r2SCAN meta-GGA predicts that Pd₆LaSi₆ in Ibam has a DOS at E_F of 0.25 per eV per atom. r2SCAN meta-GGA gives GaRh₂Mg in Fm3̄m a DOS at E_F of 0.28 per eV per atom.